Q: What does DFT-LDA give for monoclinic Bi2AlO4F (C2/m, No. 12)?
A: The calculated lowest direct band-gap energy E_dir is 3.058 eV.

Task: estimate the MVS result for monoclinic TlAlPAs (Cm, No. 8) (lattice fixed to that of InAlPAs).
Answer: calculated lowest direct band-gap energy E_dir 1.576 eV